When RbZnI3 (C2/m) is calculated with GGA-PBEsol, the transverse speed of sound in a polycrystal is 0.991 km/s and the elastic Debye temperature is 95.71 K.

When a (001)-oriented Au₂PdHf surface (Pmmn, #59) (10.0 Å slab) is calculated with r²SCAN, the mean distance to the nearest neighbour is 2.813 Å, the distance between the film's outermost nuclei is 8.310 Å and the shortest distance between two atoms is 2.776 Å.

When WTa₅ (Cmmm, #65) is calculated with EAM (force field), the volume is 17.6 Å³/atom.

We ran LDA on a (110)-oriented Al₂RhRu surface (Fm-3m, #225) (4.2 Å slab) (remark: doubtful) and found that its density of states within about 0.2 eV of the Fermi level is 1.092 states/eV per atom.

When Sn on the P site (SnP) in ZnLiPO₄ (I-4, #82) (1 of 5 replaced) is calculated with RS-DDH, the net spin moment of the cell is 1 μB and the largest spin moment on one atom is 0.218 μB.

We ran GGA-PBEsol on a (110)-oriented CrCs₂F₆ surface (Fm-3m, #225) (12.6 Å slab) and found that its largest spin moment on one atom is 1.760 μB.

We ran rVV10 on As substituting for Sb (next to 3 Se and 3 Te) in Sb2Se2Te (R3m) (1 in 14) and found that its substitution energy is 0.33 eV.

We ran r²SCAN on a neutral vacant Ga site (VGa) (next to 2 N) in Al₄Ga₄N₅As₃ (Cm, #8) (supercell size: 32 atoms) and found that its largest shift of a host atom is 0.614 Å.

When HgCu₂SiS₃Se (Cm, #8) is calculated with r²SCAN, the computed band gap is 0.59 eV.

When a (010)-oriented Cu₄Ag₅ surface (Fmm2, #42) (11.8 Å slab) is calculated with SCAN+rVV10, the work function is 4.41 eV.

We ran HSE06 on a (010)-oriented BiSrO₂Br surface (P2₁/m, #11) (8.5 Å slab) and found that its mean distance to the nearest neighbour is 2.355 Å, its distance between the film's outermost nuclei is 6.900 Å and its shortest distance between two atoms is 2.030 Å.

We ran GGA-PBEsol on a (100)-oriented SnCs₂BrI₃ surface (Immm, #71) (11.5 Å slab) and found that its electron affinity is 3.28 eV.